{"formula": "H interstitial in amorphous InGaZnO₄ (cooling rate 270 K/ps)", "xc": "DFT (r2SCAN)", "remark": "a learned potential made the glass; not checked against measurements; leaves out levels buried in the valence band; some of its traps are shallow in r2SCAN, and may ionise in a larger cell", "standard deviation over sites of the filled Kohn-Sham defect level (charge -1, as a hydroxyl beside two trapped electrons) [eV]": 0.34}
{"formula": "hydrogen interstitial (H_i) in a-In-Ga-Zn-O with In:Ga:Zn = 2:1:3", "xc": "DFT (r2SCAN)", "remark": "a learned potential made the glass; not checked against measurements; leaves out levels buried in the valence band; some of its traps are shallow in r2SCAN, and may ionise in a larger cell", "standard deviation over sites of the filled Kohn-Sham defect level (charge -1, as a hydroxyl beside two trapped electrons) [eV]": 0.34}